Ta2SeS3 in P-6m2, no. 187 was studied in r2SCAN+rVV10, where its net spin moment equals 0.23 μ_B/atom.
Within r2SCAN+rVV10, C10H18CuN2O8 in P21/c is found to have a net spin moment of 0.00 μ_B/atom.
RhFe2O6 in P42/mnm, no. 136 was studied in r2SCAN+U, where its net spin moment equals 0.78 μ_B/atom.
PuTe2 in P4/nmm was studied in r2SCAN+rVV10, where its net spin moment equals 1.71 μ_B/atom.
Within DFT (r2SCAN), Sr2Co4GaSi3 in P4mm is found to have a net spin moment of 0.00 μ_B/atom.
CrIn2Tl2Cl6 in C2/m, no. 12 was studied in r2SCAN+U+rVV10, where its net spin moment equals 0.00 μ_B/atom.
Within r2SCAN+U+rVV10, Ag3MoBr2Cl6 in C2/m is found to have a net spin moment of 0.09 μ_B/atom.
Gd2GeB2O8 in Pbcn was studied in DFT (r2SCAN), where its net spin moment equals 0.00 μ_B/atom.
GaCuPtMn in F-43m, no. 216 was studied in DFT (r2SCAN), where its net spin moment equals 0.97 μ_B/atom.
Mn2Gd3C6 in P63/m, no. 176 was studied in DFT (r2SCAN), where its net spin moment equals 1.65 μ_B/atom.
Within DFT (r2SCAN), NbSc5 in Cmmm, no. 65 is found to have a net spin moment of 0.08 μ_B/atom.
Li3CoFeO5 in C2/m was studied in r2SCAN+U, where its net spin moment equals 0.00 μ_B/atom.
Within DFT (r2SCAN), VAg7F12 in R-3, no. 148 is found to have a net spin moment of 0.00 μ_B/atom.
YBiNi2O6 in R3 was studied in r2SCAN+U, where its net spin moment equals 0.00 μ_B/atom.
Ni9Sn2Ge in P4/mmm was studied in DFT (r2SCAN), where its net spin moment equals 0.04 μ_B/atom.
Within DFT (r2SCAN), Pt6IrCo5 in Immm, no. 71 is found to have a net spin moment of 1.12 μ_B/atom.